Calculated properties

Calculations on ClNSi [Pca2_1] with r2SCAN yield a net spin moment of 0.00 μB/atom.

Calculations on silicon monotelluride (SiTe) [Cmc2_1] with r2SCAN yield a net spin moment of 0.00 μB/atom.

With r2SCAN, we obtain for B3CaMo [P2_1/m] a modulus of rigidity of 137 GPa and an E of 327 GPa.

Calculations on AsCaRh6Si3 [P-6m2] with r2SCAN yield an average volume per atom of 14.7 Å³ per atom.